[PBE+D3(BJ)] GaInSe2 (space group #186), biaxially strained by -1.5% in the (0001) plane: unit cell dimension a = 3.831 Å, c-axis lattice parameter = 16.61 Å
[r²SCAN] ZrSrO2 (space group #160): unit cell dimension a = 3.654 Å, c-axis lattice parameter = 19.92 Å, volumetric mass density = 4.561 g/cm^3, mean nearest-neighbour distance = 2.144 Å, minimum nearest-neighbour distance = 2.007 Å
[PBE+D3(BJ)] GaSBr (space group Pmmn): unit cell dimension a = 3.550 Å, b = 5.041 Å, c-axis lattice parameter = 7.700 Å
[r²SCAN] Zn4Cd2S3Te3 (space group #8), Hg_Cd (next to 2 S and 2 Te), 1 of 6 replaced: unit cell dimension a = 13.85 Å, b = 4.182 Å, c-axis lattice parameter = 11.82 Å, average bond length at the dopant site (4 nearest neighbors) = 2.671 Å, relative change in volume per atom = 0.074 %